With PBEsol, we obtain for the band of the Si-H stretch of SiH bonded to three Si (2 modes per cell) at the reacting site after the step Si-H* + RuCp2 → Si-Ru(C5H5)* + CpH on H/Si(100)-(2×1) at 1 ML coverage (one H on each dimerized Si) (1.2 nm² supercell) (remark: not checked against measurements; the product may have lower forms; rough, from few k-points) an infrared intensity (per cell, summed over both in-plane directions) of 150 km/mol. Calculations on the band of the O-H stretch of OH bonded to two La (mixed with the O-H stretch of OH bonded to three La; one mode per cell) on hydroxylated hexagonal La2O3(0001), with 10.0 OH per nm² (1.2 nm² cell) with PBEsol (remark: not checked against measurements; one of several forms of this termination) yield an infrared intensity (per cell, field normal to the surface) of 0.1 km/mol. Calculations on the band of the skeletal bend at N bonded to two C and Hf (mixed with the skeletal bend at Hf bonded to Ge and three N; torsion of CH3 bonded to N; one mode per cell) at the reacting site after the step Ge-H* + Hf(NMe2)4 → Ge-Hf(NMe2)3* + HNMe2 on H/Ge(100)-(2×1) at 1 ML coverage (one H on each dimerized Ge) (1.3 nm² supercell) with PBEsol (remark: not checked against measurements; the product may have lower forms; rough, from few k-points) yield an infrared intensity (per cell, summed over both in-plane directions) of 2.1 km/mol. With PBEsol, we obtain for the band of the bend of OH bonded to Si (2 modes per cell) at the reacting site after the step O-H* + Si(nPr)Cl3 → O-SiCl3* + C3H8 on SiO2(101) (α-cristobalite, 4.9 single silanols/nm²) (1.6 nm² supercell) (remark: not checked against measurements; the product may have lower forms; less sure, as it couples to atoms that were held; rough, from few k-points) an infrared intensity (per cell, summed over both in-plane directions) of 98 km/mol. With PBEsol, we obtain for the band of the O-H stretch of weakly hydrogen-bonded OH bonded to two Al (the higher in wavenumber of 2 such; one mode per cell) at the reacting site after the step O-H* + SiMe2(NMe2)2 → O-SiMe2(NMe2)* + HNMe2 on surface-hydroxylated α-Al2O3(0001) with bridge-bonded OH at an areal density of 15.3 nm⁻² (1.4 nm² supercell) (remark: not checked against measurements; the product may have lower forms; rough, from few k-points) an infrared intensity (per cell, summed over both in-plane directions) of 14 km/mol. With PBEsol, we obtain for the band of the rock of NH2 bonded to Si (the highest in wavenumber of 3 such; one mode per cell) at the reacting site after the step N-H* + Hf(NEtMe)4 → N-Hf(NEtMe)3* + HNEtMe on β-phase Si3N4 (0001) surface with areal densities of 6.0 NH2/nm² and 6.0 NH/nm² (1.5 nm² supercell) (remark: not checked against measurements; the product may have lower forms) an infrared intensity (per cell, field normal to the surface) of 1.1 km/mol. Calculations on the band of the antisymmetric Mo-O stretch of O bonded to Mo and Zr (2 modes per cell) at the reacting site after the step O-H* + MoO2Cl2 → O-MoO2Cl* + HCl on hydroxylated monoclinic ZrO2(-111), with 4.5 bridging OH per nm² (1.3 nm² cell) with rev-vdW-DF2 (remark: not checked against measurements; the product may have lower forms) yield an infrared intensity (per cell, field normal to the surface) of 35 km/mol. With rev-vdW-DF2, we obtain for the band of the rock of CH3 bonded to C (2 modes per cell) at the reacting site before the step Et* + H* → C2H6 (earlier: C2H6 dissociates at a bond to H) on clean Ru(0001) surface (1.0 nm² supercell) (remark: not checked against measurements) an infrared intensity (per cell, field normal to the surface) of 0.9 km/mol.